DFT results

isolated neutral Ca–Sc diatomic system, lowest-lying state found, measured from the free-atom dissociation limit / scalar-relativistic MP2 (remark: not checked against measurements) / two-body interaction energy at 1.3 Å separation 28.40 eV / two-body interaction energy at 1.4 Å separation 19.86 eV / two-body interaction energy at 1.5 Å separation 14.06 eV / two-body interaction energy at 1.6 Å separation 10.11 eV / two-body interaction energy at 1.8 Å separation 5.370 eV / two-body interaction energy at 2.4 Å separation 2.350 eV
isolated neutral He–Rb diatomic system, lowest-lying state found, measured from the free-atom dissociation limit / scalar-relativistic PBE0 (remark: not checked against measurements) / two-body interaction energy at 0.07 Å separation 8898.4 eV / two-body interaction energy at 0.1 Å separation 5216.1 eV / two-body interaction energy at 0.125 Å separation 3629.3 eV / two-body interaction energy at 0.15 Å separation 2635.3 eV / two-body interaction energy at 0.2 Å separation 1517.1 eV / two-body interaction energy at 0.25 Å separation 960.8 eV
isolated neutral Kr–Ta diatomic system, lowest-lying state found, measured from the free-atom dissociation limit / scalar-relativistic ωB97M-V (remark: not checked against measurements) / two-body interaction energy at 0.35 Å separation 8959.7 eV / two-body interaction energy at 0.4 Å separation 6123.1 eV / two-body interaction energy at 0.45 Å separation 4320.4 eV / two-body interaction energy at 0.5 Å separation 3100.6 eV / two-body interaction energy at 0.6 Å separation 1624.1 eV / two-body interaction energy at 0.7 Å separation 911.7 eV
isolated neutral S–Ar diatomic system, lowest-lying state found, measured from the free-atom dissociation limit / scalar-relativistic MP2 (remark: not checked against measurements) / two-body interaction energy at 0.7 Å separation 282.5 eV / two-body interaction energy at 0.8 Å separation 192.4 eV / two-body interaction energy at 0.9 Å separation 127.8 eV / two-body interaction energy at 1 Å separation 82.07 eV / two-body interaction energy at 1.1 Å separation 52.06 eV / two-body interaction energy at 1.2 Å separation 32.96 eV
isolated neutral Sb–Ir diatomic system, lowest-lying state found, measured from the free-atom dissociation limit / scalar-relativistic CCSD(T) (remark: not checked against measurements) / two-body interaction energy at 0.9 Å separation 497.1 eV / two-body interaction energy at 1 Å separation 315.3 eV
isolated neutral B–I diatomic system, lowest-lying state found, measured from the free-atom dissociation limit / scalar-relativistic Hartree-Fock (remark: not checked against measurements) / two-body interaction energy at 0.2 Å separation 5139.1 eV / two-body interaction energy at 0.25 Å separation 3216.8 eV / two-body interaction energy at 0.3 Å separation 2123.4 eV / two-body interaction energy at 0.35 Å separation 1476.9 eV / two-body interaction energy at 0.4 Å separation 1072.2 eV / two-body interaction energy at 0.45 Å separation 800.7 eV
isolated neutral Rb–Re diatomic system, lowest-lying state found, measured from the free-atom dissociation limit / scalar-relativistic r2SCAN (remark: not checked against measurements; lacks spin-orbit coupling, which matters here) / two-body interaction energy at 1.8 Å separation 7.813 eV / two-body interaction energy at 2 Å separation 3.813 eV / two-body interaction energy at 2.2 Å separation 1.831 eV / two-body interaction energy at 2.4 Å separation 0.737 eV / two-body interaction energy at 2.6 Å separation 0.101 eV / two-body interaction energy at 2.8 Å separation -0.255 eV
isolated neutral Ba–Os diatomic system, lowest-lying state found, measured from the free-atom dissociation limit / scalar-relativistic Hartree-Fock (remark: not checked against measurements; lacks spin-orbit coupling, which matters here) / two-body interaction energy at 1.2 Å separation 136.3 eV / two-body interaction energy at 1.3 Å separation 87.06 eV / two-body interaction energy at 1.4 Å separation 55.81 eV / two-body interaction energy at 1.5 Å separation 35.81 eV / two-body interaction energy at 1.6 Å separation 23.00 eV / two-body interaction energy at 1.8 Å separation 9.491 eV